| crystal | symmetry | system | theory | remark | result |
|---|---|---|---|---|---|
| CuIrRu (110) | P4/nmm, No. 129 | 7.6 Å film | r²SCAN | - | density of states within about 0.2 eV of the Fermi level 0.914 states/eV per atom |
| BiInAuNi₃ (112̄0) | P3m1, No. 156 | 8.8 Å film | r2SCAN+rVV10 | - | density of states within about 0.2 eV of the Fermi level 0.659 states/eV per atom |
| BiSr₂F₂ | - | thin (101)-oriented layer, about 8 Å thick (on the ordered crystal's own axes) | LDA | - | density of states within about 0.2 eV of the Fermi level 0.268 states/eV per atom |
| Ni₂Ir₅Fe₂ (100) | C2/m, No. 12 | 10.5 Å film | HSE06 | not the ground state | density of states within about 0.2 eV of the Fermi level 0.403 states/eV per atom; spin polarisation near the Fermi level -15.29 %; largest spin moment on one atom 3.548 μB |
| MnTa₄ (110) | I4/m, No. 87 | 10.2 Å film | HSE06 | - | density of states within about 0.2 eV of the Fermi level 0.576 states/eV per atom |
| LaYCu2Si2 | P-3m1 | - | r²SCAN | - | density of states within about 0.2 eV of the Fermi level 0.329 states/eV per atom |
| VTi₂C₃ | I4/mmm, No. 139 | - | HSE06 | - | density of states within about 0.2 eV of the Fermi level 0.260 states/eV per atom |
| Cu₂Ir₃ (101̄1) | R3̄m, No. 166 | 9.2 Å film | BEEF-vdW | - | density of states within about 0.2 eV of the Fermi level 1.176 states/eV per atom |
| TaTi (100) | P4/nmm, No. 129 | 14.7 Å film | SG4 | - | density of states within about 0.2 eV of the Fermi level 1.612 states/eV per atom |
| Ni₃Te₂Se₄ (010) | C2/m, No. 12 | 3.7 Å film | r2SCAN+rVV10 | - | density of states within about 0.2 eV of the Fermi level 0.722 states/eV per atom |
| CaNiCN | - | (100) film, about 9 Å thick (on the ordered crystal's own axes), with Sr for the outermost Ca | MS-B86bl | - | density of states within about 0.2 eV of the Fermi level 0.454 states/eV per atom |
| Al₂ScSi₂ (0001) | P3̄m1, No. 164 | 12.3 Å film | LDA | doubtful | density of states within about 0.2 eV of the Fermi level 0.456 states/eV per atom |